| crystal | case | functional | remark | result |
|---|---|---|---|---|
| the reaction RuCl2(CO)3* → RuCl(CO)3* + Cl* on Ru/Si-terminated CsCl-type RuSi(110) precovered with 14.4 Si per nm² | 0.97 nm² cell | rev-vdW-DF2 | the surface itself rearranges | stretched Ru-Cl bond length in the TS geometry (bond breaking) 2.76 Å; rigid-slab imaginary frequency at the first-order saddle point, given as a positive number 49 cm⁻¹; net Bader charge of the adsorbate at the transition state -0.72 e; ZPE difference between transition state and initial state -0.02 eV |
| fivefold-coordinated site on the α-AlF₃ (011̄2) surface | ligand transfer F* + SiCl4 → Cl* + SiFCl3, which hands Cl to a top Al atom (originally bonded to 5 F), surface unit cell of 1.92 nm² | r²SCAN+rVV10 | not checked against measurements | ΔE of the deepest bound state found vs. the separated reactants -1.37 eV |